Calculated properties

When Au on Si's site next to interstitial Mn in diamond cubic Si (Fd-3m) (charge 0, spin 2, about Cs symmetry, nucleus: Si with 3 Si at 2.33 to 2.38 Å, 1 Au at 2.47 Å and 1 Mn at 2.73 Å, 2.73 Å from the atom with the most spin, mean of 2 alike) is calculated with PBEsol on HSE06 geometries (remark: sensitive to the k-mesh), the net unpaired spin inside the atomic Voronoi polyhedron is -0.021 electrons. We ran r²SCAN on HSE06 geometries on a Ti-for-Hf substitution (TiHf) in polar orthorhombic HfO₂ (Pca2₁) (charge +2, spin 1, about C1 symmetry, nucleus: Hf with 7 O at 2.02 to 2.28 Å, 2.28 Å from the atom with the most spin) (remark: a lower, rearranged state exists; the electron may be partly the host's own) and found that its net unpaired spin inside the atomic Voronoi polyhedron is -0.011 electrons. When Sc on Si's site next to a vacancy of C in 4H-SiC (P63mc) (4H polytype, charge -2, spin 1/2, on the hexagonal site of C and the quasi-cubic site of Si, about Cs symmetry, nucleus: Si with 4 C at 1.85 to 1.89 Å, 5.25 Å from the atom with the most spin, mean of 2 alike) is calculated with HSE, the net unpaired spin inside the atomic Voronoi polyhedron is 0.006 electrons, the s-orbital spin population in the atom's PAW sphere is 0.001 electrons, the local p-channel spin population (PAW-sphere projection) is 0.002 electrons and the d-orbital spin population in the atom's PAW sphere is 0.001 electrons. We ran DD-PBE0 on HSE06 geometries on the Sr-N pair (SrHf–NO) in ordered Hf₀.₅Zr₀.₅O₂ (Pc) (polar orthorhombic phase, Hf and Zr in alternate (001) planes, charge +2, spin 1/2, on the O site with 2 Hf and 1 Zr at a mean 2.11 Å, about C1 symmetry, nucleus: Hf with 7 O at 2.01 to 2.35 Å and 1 N at 2.65 Å, 2.65 Å from the atom with the most spin) and found that its net unpaired spin inside the atomic Voronoi polyhedron is 0.001 electrons. When the Y-Al pair (YHf–AlSi) in hafnon (HfSiO₄) (charge -1, spin 1/2, about Cs symmetry, nucleus: Si with 4 O at 1.62 to 1.63 Å, 3.49 Å from the atom with the most spin, mean of 2 alike) is calculated with r²SCAN on HSE06 geometries, the net unpaired spin inside the atomic Voronoi polyhedron is -0.001 electrons. We ran DD-PBE0 on HSE06 geometries on Te on O's site in monoclinic ZrO2 (P21/c) (charge +1, spin 1/2, on the O site with 3 Zr at a mean 2.09 Å, about C1 symmetry, nucleus: Te with 2 O at 2.40 to 2.64 Å and 4 Zr at 2.60 to 2.96 Å, part of the defect and with the most spin) (remark: this charge is never the stable one) and found that its net unpaired spin inside the atomic Voronoi polyhedron is 0.445 electrons.